DFT results

rev-vdW-DF2 gives Ru(CH$_3$)Cl(CO)$_3$ adsorbed on the Al-terminated RuAl(100) surface (remark: some starts fell apart, so it may be short-lived) a d(Ru_ads–Al_surf), shortest of 2.78 Å, a d(O_ads–Al_surf), shortest of 2.08 Å, a d(Cl_ads–Al_surf), shortest of 2.32 Å, a max. Ru-C bond length (adsorbate) of 2.19 Å, a max. C-O bond length (adsorbate) of 1.21 Å and an internal Ru-Cl bond length of the adsorbate of 2.61 Å.